Calculations on the reaction Ru(Me-amd)2(CO)2* + O* → Ru(Me-amd)(CO)2* + CH3NC(CH3)(O)NCH3* on Ru(0001) precovered with 7.5 O per nm² (1.59 nm² cell, Me-amd: N,N'-dimethylacetamidinate) with harmonic transition-state theory on RPBE//rev-vdW-DF2 (remark: the barrier may be far too high, as the path may not begin at the reactant's lowest pose; the barrier may be too low, as DFT didn't follow the whole path; a lower path may have been missed; only an estimate, as no saddle converged; may be too fast, as any rise to the separated fragments isn't counted) yield a log10 of the forward rate coefficient in s⁻¹ per surface site at 200 °C, for unit coverages of the reactants of -15.2, a log10 of the forward rate coefficient in s⁻¹ per surface site at 300 °C, for unit coverages of the reactants of -9.6 and a log10 of the forward rate coefficient in s⁻¹ per surface site at 400 °C, for unit coverages of the reactants of -5.6.

With harmonic transition-state theory on RPBE//rev-vdW-DF2, we obtain for the reaction Mo(C6H6)* → Mo* + C6H6* on Mo(110) (remark: an adsorbate's ring lies on the surface, and has nearly left its metal) a decadic logarithm of the forward rate coefficient in s⁻¹ at 200 °C of 9.5, a decadic logarithm of the forward rate coefficient in s⁻¹ at 300 °C of 10.1 and a decadic logarithm of the forward rate coefficient in s⁻¹ at 400 °C of 10.6.

Calculations on the reaction Ir(CH2CHCHCH2)(Cp)* → Ir(CH2CHCCH2)(Cp)* + H* on Ir(111) precovered with 7.4 O per nm² (slab cell with a surface area of 1.61 nm²) with harmonic transition-state theory on rev-vdW-DF2 (remark: this method missed its lab check on clean surfaces' barriers; may be too fast, as any rise to the separated fragments isn't counted) yield a decadic logarithm of the forward rate coefficient in s⁻¹ at 200 °C of 9.0, a decadic logarithm of the forward rate coefficient in s⁻¹ at 300 °C of 9.9 and a decadic logarithm of the forward rate coefficient in s⁻¹ at 400 °C of 10.5.

With harmonic transition-state theory on r2SCAN+rVV10//rev-vdW-DF2, we obtain for the reaction Rh(EtCp)(cod)* → Rh(cod)* + (EtCp)* on Rh(211) precovered with 7.9 O per nm² (1.78 nm² cell, cod: 1,5-cyclooctadiene) (remark: the same calculation in rev-vdW-DF2 missed its lab check on clean surfaces' barriers; the slab's lower magnetic state isn't used; may be too fast, as any rise to the separated fragments isn't counted) a decadic logarithm of the forward rate coefficient in s⁻¹ at 200 °C of 3.2, a decadic logarithm of the forward rate coefficient in s⁻¹ at 300 °C of 4.9 and a decadic logarithm of the forward rate coefficient in s⁻¹ at 400 °C of 6.1.